Nb2Ga [P42/mnm, No. 136] by r²SCAN → PDOS(EF) of niobium 4d orbitals per eV per atom of Nb 0.76, PDOS(EF) of gallium 4s orbitals per eV per atom of Ga 0.025, PDOS(EF) of gallium 4p orbitals per eV per atom of Ga 0.13
KBi2Cl8 [Cmmm, No. 65] by r2SCAN+rVV10 → perceptual lightness L* 40, colour parameter a* 0.00, b* coordinate in CIELAB colour space -8, chroma in the CIE L*a*b* colour space 8
SrCu2GeP [I4mm, No. 107] by r²SCAN → P 3p orbital occupancy per atom 4.2, occupied P 3p band center relative to the Fermi level -3.93 eV
YSc2Ir [Pnma] by r²SCAN → enthalpy of formation -0.62 eV atom⁻¹